Calculations on cubic RbInH₃ [Pm-3m, cubic] with GGA-PBEsol yield a V/N of 15.3 A^3/atom.
With r²SCAN, we obtain for orthorhombic Li₂Ge₂O₅ [Ccc2, orthorhombic] (remark: without LO-TO splitting) a highest optical phonon frequency at Γ of 984 1/cm.
With r²SCAN+rVV10, we obtain for KNbB2O6 [Pmn21] (no spin) a V/N of 13.2 A^3/atom.
With r²SCAN, we obtain for BiScMoO6 [Pca21] a formation energy of -2.40 eV/atom.